Simulation summary

AlB5N6 in C2, Ge substituting for B (site 2 of 3), 1 in 20 / HSE (remark: doubtful: the cell isn't fully relaxed) / substitution energy 6.41 eV
3C-carborundum, Cd atom occupying a Si lattice site, 1 out of 27 / DFT-LDA (remark: doubtful: the moment doesn't fit the electron count, so bands are partly filled on this k-mesh) / M_tot per cell 1.157 μB / maximum local spin moment 0.079 μB
tetragonal ordered GeTe0.5Se0.5 in No. 123 / vdW-DF3-opt2 / cell volume per atom 24.5 Å³/atom
YSc2N3 in P4/nmm / GGA-PBEsol / cell volume per atom 12.3 Å³/atom